Simulation summary

Pb₅S₂I₆ [C2/m, monoclinic]
functional: r²SCAN shifted to the HSE06 gap + spin-orbit coupling
refractive index at 589 nm at 12° to the c axis: 3.12
index of refraction at 589 nm along a principal axis tilted 20° from a: 3.18
refractive index n along [010] at λ = 589 nm: 3.36

Fe₃Ni₃Al₂ [Pmmm, orthorhombic]
functional: r2SCAN meta-GGA
electric field gradient (EFG) V_zz at aluminum nuclei: 0.63 ×10²¹ V/m²
asymmetry parameter of the electric field gradient at Al: 0.60
magnitude of e²qQ/h at the Al site: 2.22 MHz
position of the highest-frequency peak in the aluminum NQR spectrum: 0.628 MHz

FeRh₂Pt [P4/mmm, tetragonal]
functional: r2SCAN meta-GGA
ε_1 at 633 nm: -15
imaginary relative permittivity (2nk) at 633 nm: 44

CoPdZn₂ [P4/mmm, tetragonal]
functional: r2SCAN meta-GGA
Curie temperature (Tc): 398 K
MFA critical temperature T_c: 509 K
Weiss constant θ: 509 K
bandwidth of the spin-wave dispersion: 267 meV

AuTeI [P2₁/c, monoclinic]
functional: r²SCAN+rVV10 shifted to the HSE06 gap
long-wavelength index of refraction: 3.48
clamped-ion dielectric permittivity ε(∞): 12.1
optical constant n at 589 nm: 4.55
Δn (long-wavelength limit): 0.842
birefringence (λ = 589 nm): 0.803
energy at which direct absorption first reaches 1 per micrometre: 1.46 eV

Cs₃OsF₇ [P4/mbm, tetragonal]
functional: r²SCAN shifted to the HSE06 gap
calculated absorption onset energy minus bandgap: 3.99 eV
energy at which direct absorption first reaches 10 per micrometre: 7.02 eV
absorption coefficient at 589 nm from direct transitions: 0.00 per μm
ideal solar cell efficiency for a 0.5 μm thick absorber with direct absorption only: 0.3 %

FrEuSb [P4/nmm, tetragonal]
functional: r²SCAN+rVV10
saturation magnetization: 0.59 T

Sc₆RuIn₂ [P6̄2m, hexagonal]
functional: r2SCAN meta-GGA
magnitude of e²qQ/h at the In site: 337 MHz
position of the highest-frequency peak in the indium NQR spectrum: 56.2 MHz

TlNpSn₂I₈ [P2/m, monoclinic]
functional: r²SCAN+U
magnetic moment per atom: 0.33 μ_B/atom

RhPt [I4₁/amd, tetragonal]
functional: r2SCAN meta-GGA
colour parameter L*: 92
color coordinate a*: 0.00
b*: 3
CIE 1976 a,b chroma: 3

Sr2InAlS5 [Cmc21]
functional: r2SCAN meta-GGA
calculated minimum direct energy gap: 2.48 eV

KPb₂AcCl₈ [Pmmm, orthorhombic]
functional: r²SCAN+rVV10
effective mass of electrons: 0.48 m_e